DFT results

Task: estimate the r2SCAN+rVV10 with HSE06 band edges result for antisite Se on the Cd sublattice in magnesium cadmium selenide (MgCdSe₂) (space group P4̄m2, No. 115).
Answer: charge-state transition level (2+/1+) referenced to the VBM 0.29 eV, charge-state transition level (2+/1+) under the CBM 2.20 eV, charge-state transition level (1+/0) referenced to the VBM 0.73 eV, donor ionization energy (1+/0) 1.76 eV, acceptor ionization energy (0/1−) 1.97 eV and charge-state transition level (0/1−) under the CBM 0.52 eV

Task: estimate the HSE06 result for interstitial H in Mg2CdO3 (space group P-3m1).
Answer: charge-state transition level (1+/0) referenced to the VBM 3.62 eV and donor ionization energy (1+/0) 0.03 eV

Task: estimate the r2SCAN with HSE06 band edges result for an In vacancy in Ag1 In1 O8 S2 (space group C2/m, No. 12) (remark: further charges may be stable).
Answer: charge-state transition level (2−/3−) referenced to the VBM 2.52 eV and charge-state transition level (2−/3−) under the CBM 1.79 eV

Task: estimate the r2SCAN with HSE06 band edges result for La on Ti's site in tetragonal BaTiO3 (space group P4mm) (remark: further charges may be stable; By its imaginary polar vibration the perfect crystal would distort at 0 K, and these numbers are for the undistorted form).
Answer: acceptor ionization energy (0/1−) 0.41 eV and charge-state transition level (0/1−) under the CBM 2.90 eV

Q: What does r2SCAN with HSE06 band edges give for Cl at the O position in F1 La3 Mo4 O16 (space group P1̄, No. 2) (2i site at (0.45, 0.83, 0.0)) (remark: further charges may be stable)?
A: The charge-state transition level (1+/0) referenced to the VBM is 3.83 eV and the donor ionization energy (1+/0) is 1.26 eV.

Task: estimate the DD-RSH-CAM result for B at the Mg position in rock-salt MgO.
Answer: charge-state transition level (1+/0) referenced to the VBM 7.20 eV, donor ionization energy (1+/0) 1.37 eV, acceptor ionization energy (0/1−) 7.70 eV and charge-state transition level (0/1−) under the CBM 0.87 eV

Q: What does r2SCAN with HSE06 band edges give for an O self-interstitial in copper molybdenum oxide (Cu₂MoO₄) (space group Fddd, No. 70) (remark: further charges may be stable)?
A: The charge-state transition level (1−/2−) referenced to the VBM is 1.68 eV and the charge-state transition level (1−/2−) under the CBM is 0.86 eV.

Task: estimate the r2SCAN+rVV10 with HSE06 band edges result for La at the Ca position in strontium calcium bismuth nitride (SrCa₂BiN) (space group P4/mmm, No. 123).
Answer: charge-state transition level (1+/0) referenced to the VBM 0.82 eV and donor ionization energy (1+/0) 0.01 eV